Cd$_3$Al$_2$Ge$_3$O$_{12}$ garnet by r²SCAN+rVV10 => ρ$_{calc}$ 6.08 g/cm³, decomposition energy ΔE$_d$ (compound minus competing phases) -39 meV per atom, cohesive energy per atom 5.05 eV per atom [observed: density = 5.97 g/cm³ (garnet, powder, buoyancy in n-octane)]
SnGe2As3 [P-3m1] by optB86b-vdW => ρ$_{calc}$ 6.42 g/cm³, decomposition energy ΔE$_d$ (compound minus competing phases) 84 meV per atom, DOS at E$_F$ 0.33 per eV per atom
Mg$_2$CdZn$_2$S$_5$ [Cm, monoclinic] by r²SCAN+rVV10 => ρ$_{calc}$ 3.47 g/cm³, decomposition energy ΔE$_d$ (compound minus competing phases) 30 meV per atom, cohesive energy per atom 3.56 eV per atom
La2C2Te [C2/c] by r²SCAN+rVV10 => ρ$_{calc}$ 6.02 g/cm³, decomposition energy ΔE$_d$ (compound minus competing phases) 17 meV per atom, cohesive energy per atom 6.27 eV per atom, DOS at E$_F$ 0.18 per eV per atom
CuP$_2$ [P2$_1$/c, monoclinic], spin-unpolarized by r2SCAN meta-GGA => ρ$_{calc}$ 4.35 g/cm³, cohesive energy per atom 3.72 eV per atom [observed: CuP2 (P21/c): density = 4.2 g/cm³]
AgZn$_3$InS$_5$ [C222$_1$, orthorhombic] by r2SCAN meta-GGA => ρ$_{calc}$ 4.49 g/cm³, decomposition energy ΔE$_d$ (compound minus competing phases) 19 meV per atom, cohesive energy per atom 3.25 eV per atom
BaZrTe$_3$ [Pnma, orthorhombic] by r²SCAN+rVV10 => ρ$_{calc}$ 6.04 g/cm³, decomposition energy ΔE$_d$ (compound minus competing phases) -1 meV per atom, cohesive energy per atom 4.60 eV per atom
orthorhombic NaSc4S5 [Immm] by r2SCAN meta-GGA => ρ$_{calc}$ 3.30 g/cm³, decomposition energy ΔE$_d$ (compound minus competing phases) 19 meV per atom, cohesive energy per atom 5.26 eV per atom, DOS at E$_F$ 0.38 per eV per atom
Cd2SiTe4 [I-42m] by r2SCAN meta-GGA => ρ$_{calc}$ 5.18 g/cm³, decomposition energy ΔE$_d$ (compound minus competing phases) 15 meV per atom, cohesive energy per atom 2.62 eV per atom
TiTa2AlC2 [P63/mmc] by r2SCAN meta-GGA => ρ$_{calc}$ 9.88 g/cm³, decomposition energy ΔE$_d$ (compound minus competing phases) -12 meV per atom, cohesive energy per atom 7.34 eV per atom, DOS at E$_F$ 0.23 per eV per atom
normal spinel CoGa$_2$O$_4$ by r²SCAN+U+rVV10 => ρ$_{calc}$ 6.03 g/cm³, decomposition energy ΔE$_d$ (compound minus competing phases) -48 meV per atom
MoZn$_7$ [Fm$\bar{3}$m, cubic] by revTPSS => ρ$_{calc}$ 8.22 g/cm³, DOS at E$_F$ 0.30 per eV per atom
Ag2SnTeS2 [Cmc21] by r²SCAN+rVV10 => ρ$_{calc}$ 5.45 g/cm³, decomposition energy ΔE$_d$ (compound minus competing phases) 79 meV per atom, cohesive energy per atom 3.30 eV per atom
AlGe [P$\bar{1}$, triclinic] by revTPSS => ρ$_{calc}$ 3.99 g/cm³, DOS at E$_F$ 0.04 per eV per atom
Zr6Cu7Zn16 [Fm-3m] by r2SCAN meta-GGA => ρ$_{calc}$ 7.85 g/cm³, decomposition energy ΔE$_d$ (compound minus competing phases) -7 meV per atom, cohesive energy per atom 3.21 eV per atom, DOS at E$_F$ 0.43 per eV per atom
rock-salt YSe [Fm-3m] by r2SCAN meta-GGA => ρ$_{calc}$ 5.84 g/cm³, cohesive energy per atom 5.33 eV per atom, DOS at E$_F$ 0.498 per eV per atom
K$_4$Nb$_2$O$_7$ [C2/m, monoclinic] by r2SCAN meta-GGA => ρ$_{calc}$ 2.98 g/cm³, decomposition energy ΔE$_d$ (compound minus competing phases) 53 meV per atom, cohesive energy per atom 5.27 eV per atom
ZrTa3C4 [R-3m] by r2SCAN meta-GGA => ρ$_{calc}$ 12.28 g/cm³, cohesive energy per atom 8.26 eV per atom, DOS at E$_F$ 0.276 per eV per atom
CaIr [R-3m] by r²SCAN+rVV10 => ρ$_{calc}$ 6.75 g/cm³, decomposition energy ΔE$_d$ (compound minus competing phases) 154 meV per atom, cohesive energy per atom 5.17 eV per atom, DOS at E$_F$ 0.77 per eV per atom
Ba3Sc2O5F2 [I4/mmm] by r2SCAN meta-GGA => ρ$_{calc}$ 5.39 g/cm³, decomposition energy ΔE$_d$ (compound minus competing phases) -14 meV per atom, cohesive energy per atom 6.17 eV per atom
Cs$_2$CdFe(CN)$_6$ [Fm$\bar{3}$m, cubic] by r2SCAN meta-GGA => ρ$_{calc}$ 3.19 g/cm³, decomposition energy ΔE$_d$ (compound minus competing phases) 12 meV per atom, cohesive energy per atom 5.29 eV per atom
BaHfN$_2$ [P4/nmm, tetragonal] by r²SCAN+rVV10 => ρ$_{calc}$ 8.05 g/cm³, decomposition energy ΔE$_d$ (compound minus competing phases) -111 meV per atom, cohesive energy per atom 6.27 eV per atom
Ti$_{18}$BC$_{15}$ [C2/m, monoclinic] by r2SCAN meta-GGA => ρ$_{calc}$ 4.73 g/cm³, cohesive energy per atom 6.97 eV per atom, DOS at E$_F$ 0.169 per eV per atom
In$_2$S$_3$ [R$\bar{3}$c, rhombohedral] by r2SCAN meta-GGA => ρ$_{calc}$ 4.85 g/cm³, decomposition energy ΔE$_d$ (compound minus competing phases) 21 meV per atom, cohesive energy per atom 3.48 eV per atom [observed: In2S3 (I41/amd): cohesive energy = 3.45 eV per atom (heats of formation); In2S3 (β, I41/amd): density = 4.63 g/cm³ (300 K)]